First-principles data

Task: estimate the DFT (PBEsol) result for tetragonal Fe6Ga2N (space group P4/mmm, No. 123) (remark: doubtful).
Answer: electronic DOS in a window of about ±0.2 eV centered on the Fermi energy 0.773 states/eV per atom

Q: What does LDA+SOC give for cubic KHgCl3 (space group Pm-3m, No. 221)?
A: The electronic DOS in a window of about ±0.2 eV centered on the Fermi energy is 0.142 states/eV per atom.

Q: What does DFT (LDA) give for Hf2Fe2RhPdAl2 (space group P-4m2)?
A: The electronic DOS in a window of about ±0.2 eV centered on the Fermi energy is 0.508 states/eV per atom and the max. atomic spin moment ms is 0.000 μ_B.

Q: What does DFT (PBEsol) give for 1T-TiSe2 (space group P-3m1, No. 164)?
A: The electronic DOS in a window of about ±0.2 eV centered on the Fermi energy is 0.330 states/eV per atom and the mean carrier speed at the Fermi energy is 3.638 10⁵ m/s.

Task: estimate the DFT (PBEsol) result for rhombohedral SmNaO2 (space group R-3m, No. 166).
Answer: electronic DOS in a window of about ±0.2 eV centered on the Fermi energy 1.603 states/eV per atom, mean carrier speed at the Fermi energy 0.509 10⁵ m/s, spin polarization P close to the Fermi level 99.84 % and max. atomic spin moment ms 5.013 μ_B

Q: What does vdW-DF-cx give for orthorhombic Sr2LiAuIn4 (space group Amm2, No. 38)?
A: The electronic DOS in a window of about ±0.2 eV centered on the Fermi energy is 0.451 states/eV per atom.

Q: What does DFT (PBEsol) give for VMoFe2As4 (space group Pm)?
A: The electronic DOS in a window of about ±0.2 eV centered on the Fermi energy is 0.675 states/eV per atom, the spin polarization P close to the Fermi level is -28.86 % and the max. atomic spin moment ms is 1.938 μ_B.

Task: estimate the LAK result for tetragonal Sc5IrIn4 (space group P4/mmm, No. 123) (+1% biaxial strain in the (001) plane).
Answer: electronic DOS in a window of about ±0.2 eV centered on the Fermi energy 0.695 states/eV per atom

Task: estimate the WC result for cubic TiPdNi4 (space group F-43m, No. 216) (+2.4% uniaxial strain along [001]).
Answer: electronic DOS in a window of about ±0.2 eV centered on the Fermi energy 1.090 states/eV per atom

Task: estimate the hybrid DFT (HSE06) result for tetragonal Sr2Pd3CuBi4 (space group P-4m2, No. 115).
Answer: electronic DOS in a window of about ±0.2 eV centered on the Fermi energy 0.387 states/eV per atom

Task: estimate the TASK result for cubic EuPd3B (space group Pm-3m, No. 221).
Answer: electronic DOS in a window of about ±0.2 eV centered on the Fermi energy 2.298 states/eV per atom, spin polarization P close to the Fermi level 71.70 % and max. atomic spin moment ms 6.500 μ_B

Task: estimate the WC result for hexagonal ZrMnGaC (space group P-6m2, No. 187) (on the lattice of TiMnGaC).
Answer: electronic DOS in a window of about ±0.2 eV centered on the Fermi energy 0.586 states/eV per atom, spin polarization P close to the Fermi level -20.73 %, max. atomic spin moment ms 1.006 μ_B, MAE per atom (> 0 for easy axis) -0.046 meV atom⁻¹, volumetric magnetocrystalline anisotropy Kmc (positive for easy axis, negative for easy plane) -0.619 MJ/m³ and orbital contribution to the magnetic moment of the most magnetic element 0.005 μ_B

Q: What does DFT (r2SCAN) give for orthorhombic Mn3Ni5 (space group Cmmm, No. 65) (+1% uniaxial strain along [010])?
A: The electronic DOS in a window of about ±0.2 eV centered on the Fermi energy is 0.442 states/eV per atom, the spin polarization P close to the Fermi level is -29.52 % and the max. atomic spin moment ms is 3.640 μ_B.

Task: estimate the r²SCAN-L result for orthorhombic CoPdNi3 (space group Imm2, No. 44).
Answer: electronic DOS in a window of about ±0.2 eV centered on the Fermi energy 1.247 states/eV per atom, spin polarization P close to the Fermi level -76.31 % and max. atomic spin moment ms 1.855 μ_B

Q: What does DFT (r2SCAN) give for tetragonal Sr4CaHg (space group P4/mmm, No. 123)?
A: The electronic DOS in a window of about ±0.2 eV centered on the Fermi energy is 1.162 states/eV per atom, the Voigt–Reuss–Hill shear modulus is 8.19 GPa, the E_VRH is 21.10 GPa, the elastic stiffness c11 is 30.30 GPa, the elastic stiffness c12 is 7.27 GPa and the elastic stiffness c13 is 12.88 GPa.

Q: What does hybrid DFT (HSE06) give for monoclinic Ca4Ni4Al (space group C2/m, No. 12) (+1.5% biaxial strain in the (010) plane, other dimensions held)?
A: The electronic DOS in a window of about ±0.2 eV centered on the Fermi energy is 0.384 states/eV per atom, the strain energy per atom is 3.376 meV atom⁻¹ and the half-trace of the in-plane stress tensor (compression negative) is 1.669 GPa.

Q: What does DFT (r2SCAN) give for tetragonal LuAuP2 (space group P4/nmm, No. 129)?
A: The electronic DOS in a window of about ±0.2 eV centered on the Fermi energy is 0.320 states/eV per atom.

Task: estimate the DFT (PBEsol) result for tetragonal LaPtIn4Ga2 (space group P4/mmm, No. 123) (+3% biaxial strain in the (001) plane).
Answer: electronic DOS in a window of about ±0.2 eV centered on the Fermi energy 0.351 states/eV per atom, strain energy per atom 12.79 meV atom⁻¹ and half-trace of the in-plane stress tensor (compression negative) 2.910 GPa

Task: estimate the hybrid DFT (HSE06) result for rhombohedral Cu3AuSn6 (space group R-3m, No. 166) (-1% uniaxial strain along [0001]).
Answer: electronic DOS in a window of about ±0.2 eV centered on the Fermi energy 0.355 states/eV per atom, strain energy per atom 0.434 meV atom⁻¹ and uniaxial stress (tension positive) -0.768 GPa

Task: estimate the LAK result for LaCo2B2 (space group I4/mmm) (-1.5% uniaxial strain along [001]).
Answer: electronic DOS in a window of about ±0.2 eV centered on the Fermi energy 0.387 states/eV per atom

Task: estimate the DFT (r2SCAN) result for orthorhombic Zr3PbC (space group Cmcm, No. 63) (-1.6% biaxial strain in the (010) plane).
Answer: electronic DOS in a window of about ±0.2 eV centered on the Fermi energy 0.440 states/eV per atom, strain energy per atom 5.265 meV atom⁻¹ and half-trace of the in-plane stress tensor (compression negative) -2.668 GPa

Q: What does hybrid DFT (HSE06) give for tetragonal Y2RePt3Si4 (space group P-4m2, No. 115) (+4.5% biaxial strain in the (001) plane)?
A: The electronic DOS in a window of about ±0.2 eV centered on the Fermi energy is 0.310 states/eV per atom, the strain energy per atom is 54.40 meV atom⁻¹ and the half-trace of the in-plane stress tensor (compression negative) is 11.07 GPa.

Q: What does DFT (PBEsol) give for hexagonal ZrTiCrC (space group P-6m2, No. 187)?
A: The electronic DOS in a window of about ±0.2 eV centered on the Fermi energy is 1.093 states/eV per atom, the spin polarization P close to the Fermi level is -26.09 % and the max. atomic spin moment ms is 0.590 μ_B.

Q: What does DFT (LDA) give for PdTa2Ge2 (space group C2/m) (on the lattice of NiTa2Ge2)?
A: The electronic DOS in a window of about ±0.2 eV centered on the Fermi energy is 0.281 states/eV per atom.

Q: What does hybrid DFT (HSE06) give for trigonal Hf2Ni3CuAl2 (space group P3m1, No. 156) (at 6 GPa)?
A: The electronic DOS in a window of about ±0.2 eV centered on the Fermi energy is 0.238 states/eV per atom.

Task: estimate the DFT (r2SCAN) result for rhombohedral RuNi3Rh3Al (space group R3m, No. 160) (on the lattice of RuNi3Cu3Al).
Answer: electronic DOS in a window of about ±0.2 eV centered on the Fermi energy 1.120 states/eV per atom

Q: What does PBEsol+SOC give for tetragonal ordered Cu4Sn0.5Ge0.5 (space group P422, No. 89) (+1% uniaxial strain along [110], other dimensions held)?
A: The electronic DOS in a window of about ±0.2 eV centered on the Fermi energy is 0.277 states/eV per atom, the strain energy per atom is 0.780 meV atom⁻¹ and the uniaxial stress (tension positive) is 1.791 GPa.

Task: estimate the r²SCAN+SOC result for tetragonal Hf5Zn2Al (space group I4/mmm, No. 139).
Answer: electronic DOS in a window of about ±0.2 eV centered on the Fermi energy 0.852 states/eV per atom

Q: What does DFT (PBEsol) give for rhombohedral Cd4SnTe5 (space group R-3m, No. 166)?
A: The electronic DOS in a window of about ±0.2 eV centered on the Fermi energy is 0.188 states/eV per atom.

Q: What does hybrid DFT (HSE06) give for orthorhombic Ba2InP2 (space group Cmc21, No. 36) (+1.5% biaxial strain in the (001) plane) (remark: doubtful)?
A: The electronic DOS in a window of about ±0.2 eV centered on the Fermi energy is 0.243 states/eV per atom.

Q: What does optB86b-vdW give for monoclinic Ti2Ta2Cr2C3 (space group C2/m, No. 12) (on the lattice of Ti2Ta2Nb2C3)?
A: The electronic DOS in a window of about ±0.2 eV centered on the Fermi energy is 0.586 states/eV per atom.

Q: What does DFT (PBEsol) give for orthorhombic TaIr (space group Cmcm, No. 63)?
A: The electronic DOS in a window of about ±0.2 eV centered on the Fermi energy is 0.598 states/eV per atom, the mean carrier speed at the Fermi energy is 4.033 10⁵ m/s, the Voigt–Reuss–Hill shear modulus is 95.80 GPa, the E_VRH is 258.1 GPa, the ν (Hill average) is 0.347 and the longitudinal wave speed cL in a polycrystal is 4.616 km/s.